DFT results

Q: What does TASK give for an N vacancy with added H near the interface of Al2O3 on GaN(0001) (1.5 Å into the GaN from interface 1, the Ga face, (0001), of GaN against Al2O3) (remark: one site in one model; shallow levels aren't counted; the passivant doesn't stay bonded at the defect; includes a wider rearrangement of the stack; its depth differs with its charge)?
A: The stable charge with the Fermi level at the VBM of GaN is 4 e and the stable charge with the Fermi level at the CBM of GaN is -2 e.

Task: estimate the r2SCAN ΔSCF on r2SCAN+rVV10 geometries result for a surface Si atom (bonded to N and Si, and to F and N of the adsorbate; 0.4 Å below the adsorbate-free surface's top heavy atom) beside reacted NF3 (split into N (on Si) and 3 × F (on Si)) on Si(100)-(2×1) with every dimer capped by one NH<sub>2</sub> and one H, the NH<sub>2</sub> groups aligned on one side of the row (adsorbed at a surface density of 0.85 × 10¹⁴ per cm²) (remark: other products may be lower).
Answer: core-level Si 2p3/2 binding energy (from the vacuum level of the adsorbate-free surface, calibrated to one measured line) 105.78 eV, core-level Si 2p3/2 binding-energy shift (relative to the substrate's own line) 2.54 eV, initial-state part of the Si 2p3/2 shift (relative to the substrate's own line) 1.29 eV and final-state (screening) part of the Si 2p3/2 shift (relative to the substrate's own line) 1.25 eV

Q: What does r2SCAN+rVV10 give for the etch step *HfCl + HCl(g) → *HfCl-Cl + H (on 1 O), where Cl is shared with Hf (HCl splitting its H-Cl bond; once the site has reacted with 1 HCl) on clean m-HfO<sub>2</sub>(-111) (1.31 nm² surface cell) (remark: not checked against measurements; a higher saddle may lie on the way; a lower path may exist; the saddle covers only a later part of the step)?
A: The activation barrier (from the start of the path) is 0.43 eV and the transition-state energy (relative to the separated reactants) is -0.76 eV.

Q: What does DD-r2SCAN give for a vacancy–Ca defect pair (V<sub>O</sub>–Ca<sub>Ga</sub>) in beta-Ga<sub>2</sub>O<sub>3</sub> [No. 12] (most stable geometry for each charge state) (remark: not checked against measurements)?
A: The relaxation volume (charge +2, Fermi level at the valence band top) is 5.1 Å³ and the relaxation volume (charge +2, Fermi level at the conduction band bottom) is 19.5 Å³.

Q: What does DFT (r2SCAN) give for an interstitial Mo atom (Mo<sub>i</sub>) in hafnon (HfSiO<sub>4</sub>) (minimum-energy geometry along the jump path) (remark: not checked against measurements)?
A: The relaxation volume (charge +2, Fermi level at the valence band top) is 12.5 Å³ and the relaxation volume (charge +2, Fermi level at the conduction band bottom) is 20.5 Å³.

Q: What does r2SCAN+rVV10 on r2SCAN geometries give for one impact of a neutral 50 eV Ar atom on β-Si3N4(0001) with 6.0 NH2 and 6.0 NH per nm², after adding 5.3 HCl per nm² (incident along the normal, aimed at a point 0.1 Å from the highest Si atom, on a line that passes 1.22 Å from H 4.1 Å above the top and 0.33 Å from H 3.1 Å above the top, slab at 0 K, at the moment of the greatest force on the projectile) (remark: not checked against measurements; one trajectory, not a mean)?
A: The potential energy (relative to the slab at rest and the projectile far away) is 10.11 eV.

Task: estimate the ωB97M-V/SMD//B3LYP-D4 with no outer waters and a literature proton hydration energy result for the aqueous half-reaction [WOF4(H2O)]⁻ + e⁻ ⇌ [WF4(OH)2]²⁻ (remark: this method missed its lab check; the method's mean absolute error on like measurements is 0.49 V).
Answer: standard reduction potential vs SHE -1.21 V

Task: estimate the HSE06 (partly with r2SCAN force constants) + T-matrix and Boltzmann transport result for an interstitial Li atom (Li<sub>i</sub>) in rutile SnO<sub>2</sub> [No. 136] (charge state +1, free-carrier scattering neglected, defect concentration 1 × 10²⁰ cm⁻³, directionally averaged) (remark: the same calculation in r2SCAN missed its lab check on dopants that give free carriers; the defect's scattering is probably a little low).
Answer: lattice thermal conductivity at 300 K (with only the defect's force-constant change, as if it had no mass) 40.9 W/(m K)